Calculations on tetragonal Al2Ga2La (I4/mmm) with r2SCAN meta-GGA yield a theoretical energy gap of 0.00 eV. Calculations on a (01-15) slab of rhombohedral Sc4GeTe3 (R-3m) with r2SCAN+rVV10 yield a work function Φ of 3.78 eV. With r2SCAN meta-GGA, we obtain for tetragonal InSc8S4 (I4/m) an electron-phonon resistivity at 300 K of 53.8 uOhm cm. With r2SCAN+rVV10, we obtain for antifluorite Rb2O (Fm-3m) a modulus of rigidity (G) of 12 GPa and an elastic modulus (E) of 31 GPa. With r2SCAN+rVV10, we obtain for PdInSn2 (P4/mmm) a net spin moment of 0.00 μ_B/atom. Calculations on Fe13Pt3 (Amm2) with r2SCAN, with independent particles yield an optical constant k of the film at 248 nm of 2.25 and a 248 nm refractive index (RI) of the film of 1.39. Calculations on KAu5 (P6/mmm) (element: Au) with PBEsol, harmonic yield a 1D u_rms (Au, 298 K, PBEsol) of 0.093 angstrom. With r2SCAN meta-GGA, we obtain for tetragonal VNbBa2O6 (I4/mmm) a formation enthalpy of -3.13 eV/atom. Calculations on In2Te2S (Cc) (temperature: 300) with r2SCAN+rVV10 yield a maximum directional lattice thermal conductivity at 300 K from the Boltzmann transport equation with r2SCAN of 2.92 W/(m K), an isotopically pure average lattice thermal conductivity at 300 K (r2SCAN, BTE) of 2.30 W/(m K), a four-phonon contribution to the total scattering rate of heat-carrying phonons at 300 K (BTE, r2SCAN) of 13.7 %, a phonon MFP at 50% of cumulative κL at 300 K from the Boltzmann transport equation with r2SCAN of 58.0 nm, a κph,a (300 K, r2SCAN BTE) of 2.61 W/(m K) and a b-axis κl at T = 300 K obtained by solving the BTE with the r²SCAN functional of 1.74 W/(m K). Calculations on hexagonal Ti3GeC2 (P63/mmc) with r2SCAN meta-GGA yield a net spin moment of 0.00 μ_B/atom. With r2SCAN meta-GGA, we obtain for BeAl2O4 (Pnma) a formation enthalpy of -3.23 eV/atom. Experimentally, it has a formation enthalpy of -2298.5 kJ/mol (chrysoberyl, 298 K). With r2SCAN, with a whole hole, we obtain for KCu3P3O8F6 (C2/c) a cross-section σ at the first oxygen K-edge NEXAFS peak with a full 1s hole of 0.134 Mb, a full-core-hole first-peak position in O 1s XAS of 531.04 eV, an O K-edge energy at the first inflection point (full core hole) of 530.6 eV and an energy of the strongest O K-edge peak (full core hole) of 536.5 eV. With r2SCAN meta-GGA, we obtain for Zr3GeO8 (I-42m) a modulus of rigidity (G) of 64 GPa and an elastic modulus (E) of 175 GPa. With HSE06 hybrid DFT, we obtain for rhombohedral Lu6TeO12 (R-3) a theoretical minimum direct energy gap of 4.63 eV. Calculations on Li3CdIn (R3m) with DFT (PBEsol) yield a bulk modulus B0 of 34 GPa. With r2SCAN meta-GGA, we obtain for orthorhombic NiScSi (Pnma) a D_calc of 4.95 g/cm^3, an energy relative to the most stable decomposition products of -45 meV per atom, a cohesive energy of the solid of 5.36 eV/atom and a DOS at the Fermi level of 0.43 per eV per atom.